Calculated properties

- vacant O site with 2 N occupying 2 adjacent O sites, near the amorphous Al2O3/amorphous InGaZn4O7 interface, 0.2 Å into the amorphous Al2O3 from interface 1: HSE (remark: one site in one model; this method missed its lab check) isotropic part of the 67Zn hyperfine tensor at the atom with the largest spin, charge state -1 389.3 MHz